Calculated properties

orthorhombic Li1 O5 Ti1 W1 [No. 38], +0.75% uniaxial strain along [001]
functional: PBE
remark: doubtful
average DOS within approximately ±0.4 eV of the Fermi level: 0.296 states/eV per atom

trigonal Cd4 Hg2 S3 Se3 [No. 164]
functional: PBE
remark: doubtful
average DOS within approximately ±0.4 eV of the Fermi level: 0.240 states/eV per atom

monoclinic Co3 O6 Pd2 Pt1 [No. 12], at 5 GPa
functional: PBE
average DOS within approximately ±0.4 eV of the Fermi level: 0.292 states/eV per atom

orthorhombic Co2 Ni1 Si2 V1 [No. 31], at 6 GPa
functional: PBE
average DOS within approximately ±0.4 eV of the Fermi level: 0.959 states/eV per atom

Cd3Al2O6 [R3m], on the lattice of Cd3Ga2O6
functional: PBE
remark: doubtful
average DOS within approximately ±0.4 eV of the Fermi level: 0.043 states/eV per atom

Ba2CaNb3O9 [Cmmm], +1% uniaxial strain along [100]
functional: PBEsol
average DOS within approximately ±0.4 eV of the Fermi level: 0.238 states/eV per atom
elastic strain energy: 0.853 meV atom⁻¹
uniaxial stress (tension positive): 2.075 GPa

monoclinic ordered Zr0.25Hf0.75Si [No. 6]
functional: r2SCAN
average DOS within approximately ±0.4 eV of the Fermi level: 0.255 states/eV per atom
energy measured from that of the Cmc21 ordering with an unlike-pair fraction of 40%: 0.092 meV atom⁻¹

cementite-type tricobalt carbide
functional: LDA
average DOS within approximately ±0.4 eV of the Fermi level: 1.183 states/eV per atom
near-E_F spin polarization: -40.75 %
highest spin magnetic moment among all atomic sites: 0.916 μ_B